Simulation summary

scalar-relativistic MP2 predicts that an isolated neutral Mo–La atom pair (lowest-energy state found, zero impact parameter, as a function of c.m. collision energy) (remark: not checked against measurements; less sure, as one determinant describes the pair poorly) has a distance of closest approach (at 300 eV) of 0.968 Å.
scalar-relativistic MP2 predicts that an isolated neutral Ne–Ru atom pair (lowest-energy state found, zero impact parameter, as a function of c.m. collision energy) (remark: not checked against measurements) has a distance of closest approach (at 1000 eV) of 0.4789 Å and a distance of closest approach (at 3000 eV) of 0.3133 Å.
scalar-relativistic r²SCAN gives an isolated neutral He–Lu atom pair (lowest-energy state found, zero impact parameter, as a function of c.m. collision energy) (remark: not checked against measurements) a distance of closest approach (at 1000 eV) of 0.2939 Å and a distance of closest approach (at 3000 eV) of 0.1811 Å.
scalar-relativistic MP2 gives an isolated neutral Nb–La atom pair (lowest-energy state found, zero impact parameter, as a function of c.m. collision energy) (remark: not checked against measurements; less sure, as one determinant describes the pair poorly; far from CCSD(T), as second order isn't enough) a distance of closest approach (at 1 eV) of 1.828 Å.
scalar-relativistic ωB97M-V predicts that an isolated neutral Kr–Te atom pair (lowest-energy state found, zero impact parameter, as a function of c.m. collision energy) (remark: not checked against measurements) has a distance of closest approach (at 1 eV) of 2.623 Å, a distance of closest approach (at 3 eV) of 2.164 Å, a distance of closest approach (at 10 eV) of 1.838 Å, a distance of closest approach (at 30 eV) of 1.549 Å, a distance of closest approach (at 100 eV) of 1.224 Å and a distance of closest approach (at 300 eV) of 0.943 Å.
scalar-relativistic MP2 predicts that an isolated neutral Ga–Pb atom pair (lowest-energy state found, zero impact parameter, as a function of c.m. collision energy) (remark: not checked against measurements) has a distance of closest approach (at 300 eV) of 0.929 Å.
scalar-relativistic MP2 gives an isolated neutral B–Na atom pair (lowest-energy state found, zero impact parameter, as a function of c.m. collision energy) (remark: not checked against measurements) a distance of closest approach (at 1000 eV) of 0.2343 Å and a distance of closest approach (at 3000 eV) of 0.1268 Å.
scalar-relativistic MP2 predicts that an isolated neutral N–Pt atom pair (lowest-energy state found, zero impact parameter, as a function of c.m. collision energy) (remark: not checked against measurements) has a distance of closest approach (at 300 eV) of 0.671 Å, a distance of closest approach (at 1000 eV) of 0.4705 Å and a distance of closest approach (at 3000 eV) of 0.3166 Å.
scalar-relativistic LDA gives an isolated neutral N–Pd atom pair (lowest-energy state found, zero impact parameter, as a function of c.m. collision energy) (remark: not checked against measurements) a distance of closest approach (at 1000 eV) of 0.4299 Å and a distance of closest approach (at 3000 eV) of 0.2789 Å.
scalar-relativistic Hartree-Fock predicts that an isolated neutral Ga–Hg atom pair (lowest-energy state found, zero impact parameter, as a function of c.m. collision energy) (remark: not checked against measurements) has a distance of closest approach (at 1 eV) of 2.332 Å, a distance of closest approach (at 3 eV) of 2.030 Å, a distance of closest approach (at 10 eV) of 1.716 Å, a distance of closest approach (at 30 eV) of 1.444 Å, a distance of closest approach (at 100 eV) of 1.164 Å and a distance of closest approach (at 300 eV) of 0.920 Å.
scalar-relativistic ωB97M-V predicts that an isolated pair of neutral Zn and Lu atoms (lowest electronic state found, head-on collision, by centre-of-mass energy) (remark: not checked against measurements) has a distance of closest approach (at 1 eV) of 2.272 Å, a distance of closest approach (at 3 eV) of 2.029 Å, a distance of closest approach (at 10 eV) of 1.679 Å, a distance of closest approach (at 30 eV) of 1.381 Å, a distance of closest approach (at 100 eV) of 1.097 Å and a distance of closest approach (at 300 eV) of 0.864 Å.
scalar-relativistic ωB97M-V gives an isolated pair of neutral Mn and Os atoms (lowest electronic state found, head-on collision, by centre-of-mass energy) (remark: not checked against measurements; lacks spin-orbit coupling, which matters here) a distance of closest approach (at 1 eV) of 1.880 Å, a distance of closest approach (at 3 eV) of 1.704 Å, a distance of closest approach (at 10 eV) of 1.463 Å, a distance of closest approach (at 30 eV) of 1.273 Å and a distance of closest approach (at 100 eV) of 1.053 Å.
scalar-relativistic Hartree-Fock gives an isolated neutral Ru–Cd atom pair (lowest-energy state found, zero impact parameter, as a function of c.m. collision energy) (remark: not checked against measurements) a distance of closest approach (at 1000 eV) of 0.701 Å and a distance of closest approach (at 3000 eV) of 0.502 Å.
scalar-relativistic MP2 gives an isolated pair of neutral N and Sr atoms (lowest electronic state found, head-on collision, by centre-of-mass energy) (remark: not checked against measurements) a distance of closest approach (at 3000 eV) of 0.2634 Å.
scalar-relativistic r²SCAN predicts that an isolated pair of neutral Ir and Bi atoms (lowest electronic state found, head-on collision, by centre-of-mass energy) (remark: not checked against measurements) has a distance of closest approach (at 300 eV) of 1.057 Å, a distance of closest approach (at 1000 eV) of 0.802 Å and a distance of closest approach (at 3000 eV) of 0.602 Å.
scalar-relativistic CCSD(T) gives an isolated pair of neutral Nb and W atoms (lowest electronic state found, head-on collision, by centre-of-mass energy) (remark: not checked against measurements) a distance of closest approach (at 300 eV) of 0.935 Å, a distance of closest approach (at 1000 eV) of 0.706 Å and a distance of closest approach (at 3000 eV) of 0.520 Å.
scalar-relativistic LDA predicts that an isolated neutral Mo–Ru atom pair (lowest-energy state found, zero impact parameter, as a function of c.m. collision energy) (remark: not checked against measurements) has a distance of closest approach (at 1 eV) of 1.563 Å, a distance of closest approach (at 3 eV) of 1.530 Å, a distance of closest approach (at 10 eV) of 1.444 Å, a distance of closest approach (at 30 eV) of 1.308 Å, a distance of closest approach (at 100 eV) of 1.105 Å and a distance of closest approach (at 300 eV) of 0.901 Å.
scalar-relativistic r²SCAN predicts that an isolated neutral Tc–Ir atom pair (lowest-energy state found, zero impact parameter, as a function of c.m. collision energy) (remark: not checked against measurements) has a distance of closest approach (at 300 eV) of 0.954 Å, a distance of closest approach (at 1000 eV) of 0.726 Å and a distance of closest approach (at 3000 eV) of 0.533 Å.
scalar-relativistic LDA predicts that an isolated neutral Y–Ir atom pair (lowest-energy state found, zero impact parameter, as a function of c.m. collision energy) (remark: not checked against measurements) has a distance of closest approach (at 300 eV) of 0.943 Å, a distance of closest approach (at 1000 eV) of 0.710 Å and a distance of closest approach (at 3000 eV) of 0.521 Å.
scalar-relativistic r²SCAN gives an isolated neutral C–N atom pair (lowest-energy state found, zero impact parameter, as a function of c.m. collision energy) (remark: not checked against measurements) a distance of closest approach (at 1000 eV) of 0.2044 Å and a distance of closest approach (at 3000 eV) of 0.1087 Å.
scalar-relativistic PBE0 gives an isolated neutral He–Au atom pair (lowest-energy state found, zero impact parameter, as a function of c.m. collision energy) (remark: not checked against measurements) a distance of closest approach (at 1000 eV) of 0.3054 Å and a distance of closest approach (at 3000 eV) of 0.1864 Å.
scalar-relativistic ωB97M-V predicts that an isolated neutral Co–Tc atom pair (lowest-energy state found, zero impact parameter, as a function of c.m. collision energy) (remark: not checked against measurements) has a distance of closest approach (at 1000 eV) of 0.600 Å and a distance of closest approach (at 3000 eV) of 0.4226 Å.
scalar-relativistic Hartree-Fock gives an isolated pair of neutral Co and As atoms (lowest electronic state found, head-on collision, by centre-of-mass energy) (remark: not checked against measurements) a distance of closest approach (at 3 eV) of 1.865 Å, a distance of closest approach (at 10 eV) of 1.561 Å, a distance of closest approach (at 30 eV) of 1.279 Å, a distance of closest approach (at 100 eV) of 1.009 Å, a distance of closest approach (at 300 eV) of 0.786 Å and a distance of closest approach (at 1000 eV) of 0.556 Å.
scalar-relativistic Hartree-Fock gives an isolated pair of neutral Zn and As atoms (lowest electronic state found, head-on collision, by centre-of-mass energy) (remark: not checked against measurements) a distance of closest approach (at 1000 eV) of 0.575 Å and a distance of closest approach (at 3000 eV) of 0.4002 Å.
scalar-relativistic LDA gives an isolated neutral Nb–Cd atom pair (lowest-energy state found, zero impact parameter, as a function of c.m. collision energy) (remark: not checked against measurements) a distance of closest approach (at 1 eV) of 2.141 Å, a distance of closest approach (at 3 eV) of 1.985 Å, a distance of closest approach (at 10 eV) of 1.735 Å, a distance of closest approach (at 30 eV) of 1.470 Å, a distance of closest approach (at 100 eV) of 1.175 Å and a distance of closest approach (at 300 eV) of 0.927 Å.
scalar-relativistic ωB97M-V gives an isolated pair of neutral Ti and V atoms (lowest electronic state found, head-on collision, by centre-of-mass energy) (remark: not checked against measurements) a distance of closest approach (at 1000 eV) of 0.4947 Å and a distance of closest approach (at 3000 eV) of 0.3312 Å.
scalar-relativistic PBE0 gives an isolated neutral Y–Cs atom pair (lowest-energy state found, zero impact parameter, as a function of c.m. collision energy) (remark: not checked against measurements) a distance of closest approach (at 1 eV) of 2.555 Å, a distance of closest approach (at 3 eV) of 2.288 Å, a distance of closest approach (at 10 eV) of 1.959 Å, a distance of closest approach (at 30 eV) of 1.638 Å, a distance of closest approach (at 100 eV) of 1.286 Å and a distance of closest approach (at 300 eV) of 0.979 Å.
scalar-relativistic Hartree-Fock predicts that an isolated neutral Li–Nb atom pair (lowest-energy state found, zero impact parameter, as a function of c.m. collision energy) (remark: not checked against measurements) has a distance of closest approach (at 1000 eV) of 0.3146 Å and a distance of closest approach (at 3000 eV) of 0.1804 Å.
scalar-relativistic r²SCAN gives an isolated pair of neutral Pd and Bi atoms (lowest electronic state found, head-on collision, by centre-of-mass energy) (remark: not checked against measurements) a distance of closest approach (at 300 eV) of 1.018 Å, a distance of closest approach (at 1000 eV) of 0.763 Å and a distance of closest approach (at 3000 eV) of 0.560 Å.
scalar-relativistic LDA gives an isolated pair of neutral H and Pb atoms (lowest electronic state found, head-on collision, by centre-of-mass energy) (remark: not checked against measurements; lacks spin-orbit coupling, which matters here) a distance of closest approach (at 1 eV) of 1.256 Å, a distance of closest approach (at 3 eV) of 1.175 Å, a distance of closest approach (at 10 eV) of 1.009 Å, a distance of closest approach (at 30 eV) of 0.801 Å and a distance of closest approach (at 100 eV) of 0.566 Å.
scalar-relativistic CCSD(T) gives an isolated neutral Al–P atom pair (lowest-energy state found, zero impact parameter, as a function of c.m. collision energy) (remark: not checked against measurements) a distance of closest approach (at 1000 eV) of 0.3913 Å and a distance of closest approach (at 3000 eV) of 0.2381 Å.
scalar-relativistic MP2 predicts that an isolated neutral O–Zn atom pair (lowest-energy state found, zero impact parameter, as a function of c.m. collision energy) (remark: not checked against measurements) has a distance of closest approach (at 1 eV) of 1.346 Å, a distance of closest approach (at 3 eV) of 1.283 Å, a distance of closest approach (at 10 eV) of 1.159 Å, a distance of closest approach (at 30 eV) of 0.994 Å, a distance of closest approach (at 100 eV) of 0.768 Å and a distance of closest approach (at 300 eV) of 0.568 Å.